DFT-HSE06 predicts that CoHgC4N4Se3S [P1, triclinic] has a maximum local spin moment of 2.660 Bohr magnetons. MS-PBEl predicts that Mg2CdZn2Te5 [I-4m2] has a conduction-band effective mass of 0.14 m_0.